* Fe3Co3Ni2 (Fmmm): SevenNet-l3i5 (machine-learned potential) formation energy -0.07 eV per atom
* C16H4Br4N4 (P-1), +3.6% biaxial strain in the (100) plane, other dimensions held: rVV10 energy relative to the unstrained cell 4.322 meV/atom, mean in-plane stress, positive in tension 1.144 GPa
* orthorhombic GaIn₄P₃As₂ (Imm2, No. 44): r²SCAN lattice constant a 4.160 Å, lattice constant b 20.89 Å, lattice constant c 5.880 Å, density 5.014 g/cm³, mean distance to the nearest neighbour 2.503 Å
* orthorhombic Sn₂Te₂Se (Cmc2₁, No. 36), ε_[100] = -0.75%, uniaxial: PBEsol lattice constant a 4.114 Å, lattice constant b 23.68 Å, lattice constant c 5.956 Å, density 6.544 g/cm³, mean distance to the nearest neighbour 2.912 Å, shortest distance from Se to its first shell of neighbours 2.792 Å
* tetragonal CoY₃O (P4/mbm, No. 127): r²SCAN density 5.780 g/cm³, mean distance to the nearest neighbour 2.457 Å, lattice constant a 6.487 Å, lattice constant c 4.665 Å, mean distance from the Co site to its 8 nearest neighbours 3.043 Å
* rhombohedral Mg₂Cd₅Te₇ (R3m, No. 160): mTASK calculated smallest direct gap 2.424 eV
* tetragonal Pd₅Ti₃ (P4/mmm, No. 123), ε_[100] = +1.2%, uniaxial: HSE06 volume 15.3 Å³ per atom
* triclinic Cd₃PbSe₂S₂ (P1, No. 1), P1 ordered phase, 50% dissimilar pairs: SevenNet-l3i5 (machine-learned potential) energy relative to the Cm order with 64% unlike pairs 12.25 meV/atom
* C14H14N4O6 (P-1), at 4.5 GPa: HSE06+D3(BJ) (remark: doubtful) hole mass (harmonic mean over directions) 6.721 m_e
* trigonal MoV₃N₂ (P3m1, No. 156): r2SCAN+rVV10 formation energy -0.86 eV per atom
* Sc2TaNbO8 (Pnc2), at 4 GPa: MACE-MPA-0 (machine-learned potential) volume 11.6 Å³ per atom
* Z phase (CrNbN), +1.6% (100) biaxial strain, out-of-plane dimension fixed: r²SCAN mean distance to the nearest neighbour 2.099 Å, shortest distance from N to its first shell of neighbours 2.067 Å, longest distance from N to its first shell of neighbours 2.381 Å